I₂Pb₃Po₂ (#12); r2SCAN+rVV10; band centre from the valence band top (filled shells, I 5p) -2.63 eV
AuGa₂InLa (#44); DFT (r2SCAN); nearest neighbours (Au–Ga) 2.49 Å; nearest neighbours (Au–In) 2.70 Å; nearest neighbours (La–Ga) 3.30 Å
Fe₂O₅Zr (#63); r2SCAN+U; bulk over shear modulus 2.60; longitudinal sound speed 7.35 km/s; transverse sound speed 3.70 km/s; mean sound speed 4.15 km/s; Debye temperature 534 K; minimum lattice thermal conductivity 1.5 W/(m K)
Na6Sn2S7 (C2/c); DFT (r2SCAN); bulk over shear modulus 2.50; longitudinal sound speed 3.76 km/s; transverse sound speed 1.92 km/s; mean sound speed 2.15 km/s; Debye temperature 220 K; minimum lattice thermal conductivity 0.50 W/(m K)
lintisite (Na₃LiTi₂Si₄O₁₄·2H₂O); r2SCAN + spin-orbit coupling; valence spin splitting 0.00 meV; valence spin splitting coefficient α 0.00 eV Å; conduction spin splitting 0.00 meV; conduction spin splitting coefficient α 0.00 eV Å
Au₈Mg₂Y (#12); DFT (r2SCAN) (remark: metallic, and in good metals electrons carry most of the heat); bulk over shear modulus 4.09; longitudinal sound speed 3.26 km/s; transverse sound speed 1.40 km/s; mean sound speed 1.58 km/s; Debye temperature 179 K; minimum lattice thermal conductivity 0.49 W/(m K)
Nd2MgGe2 (P4/mbm); DFT (r2SCAN); nearest neighbours (Ge–Ge) 2.53 Å; nearest neighbours (Mg–Ge) 2.98 Å; nearest neighbours (Nd–Ge) 3.06 Å
CaW2B6 (Immm); DFT (r2SCAN); states at the Fermi level per eV per atom of its element (Ca 3d) 0.14; states at the Fermi level per eV per atom of its element (W 5d) 0.63; states at the Fermi level per eV per atom of its element (B 2p) 0.17
MnCo8 (I4/mmm); DFT (r2SCAN); wavelength (dip in reflectance) 460 nm; reflectance (dip in reflectance) 56 %
octasulfur monoxide (S₈O) (#29); r2SCAN+rVV10 shifted to the HSE06 gap; refractive index at 589 nm (along a) 2.53; refractive index at 589 nm (along b) 2.58; refractive index at 589 nm (along c) 2.18
AcBa₂O₅Tl (#36); DFT (r2SCAN); formation energy -2.46 eV/atom
ScMnC2 (P63/mmc); DFT (r2SCAN); states at the Fermi level per eV per atom of its element (Sc 3d) 0.42; states at the Fermi level per eV per atom of its element (Mn 3d) 0.50; states at the Fermi level per eV per atom of its element (C 2p) 0.073
K₂ScSe₄U (#10); r2SCAN+rVV10; electrons per atom (filled shells, Se 4p) 4.8; band centre from the Fermi level (filled shells, Se 4p) -3.69 eV
Ca₃Mg (#194); DFT (r2SCAN); magnetic moment 0.05 μB/atom
Y3Ti3Rh9Si2 (P-62m); DFT (r2SCAN); resistivity times mean free path along worst axis 99.1 ×10⁻¹⁶ Ω m²
Ga₂Mn₆Sn₄Tm (#191); DFT (r2SCAN); largest spin moment within a sphere without 4f moments 3.55 μB; best other order less best altermagnet -81 meV per magnetic atom